Q: What does LDA give for A15 V3Au (+1% uniaxial strain along [001])?
A: The near-Fermi-level density of states (DOS, window half-width ≈ 0.2 eV) is 1.763 states/eV per atom, the strain energy is 1.332 meV/atom and the axial stress under uniaxial loading (tensile positive) is 3.108 GPa.

Q: What does GGA-PBEsol give for CdPb4S4Se (R3m) (+1.5% uniaxial strain along [11-20])?
A: The harmonic average of the effective mass of holes over crystal directions is 0.192 mₑ, the strain energy is 0.978 meV/atom and the axial stress under uniaxial loading (tensile positive) is 0.869 GPa.

Task: estimate the TPSS result for sulfur (S) (C2/c) (at 1.5 GPa).
Answer: computed lowest direct band-gap energy E_dir 1.935 eV

Task: estimate the GGA-PBEsol result for NbV2P (Cmcm) (-3% biaxial strain in the (001) plane).
Answer: near-Fermi-level density of states (DOS, window half-width ≈ 0.2 eV) 0.583 states/eV per atom, strain energy 32.33 meV/atom and average in-plane normal stress (+ tensile, − compressive) -13.05 GPa

Task: estimate the WC result for Pt7Ni (Fm-3m).
Answer: near-Fermi-level density of states (DOS, window half-width ≈ 0.2 eV) 1.676 states/eV per atom, DOS spin polarization near EF -26.20 % and largest atomic spin magnetic moment 0.922 μ_B

Q: What does GGA-PBEsol give for neptunium monosulfide (NpS) (Pm-3m)?
A: The computed Eg is 0.00 eV.

Task: estimate the LDA result for WNbSeTe3 (P3m1).
Answer: near-Fermi-level density of states (DOS, window half-width ≈ 0.4 eV) 0.495 states/eV per atom

Task: estimate the AM05 result for TiNbGaC (P-6m2).
Answer: formation energy per atom -0.75 eV per atom

Q: What does HSE give for Pb3Sn2CdTe6 (C2/m) (at 1 GPa)?
A: The cell parameter a is 19.56 Å, the cell parameter along the b axis is 4.486 Å, the unit cell dimension c is 8.975 Å, the ρ_calc is 7.542 g/cm³, the average nearest-neighbour interatomic distance is 3.121 Å and the shortest Cd–neighbor distance in the first coordination shell is 3.049 Å.

Q: What does r2SCAN+D3(BJ) give for AgH4WNS4 (I-4)?
A: The median of the optical transition energies is 5.000 eV.

Q: What does SevenNet-0+D3(BJ) (machine-learned potential) give for C8H16N2O8S2 (P-1) (at 4 GPa) (remark: doubtful: it relaxed to a cell whose proportions differ from the given one's by over 8%; without LO-TO splitting)?
A: The top zone-centre optical mode is 3224 1/cm.

Q: What does LDA give for TaCo3 (I4/mmm) (remark: doubtful: it includes the strain energy of another functional's geometry)?
A: The energy per atom referenced to the R-3m structure is 57.39 meV/atom.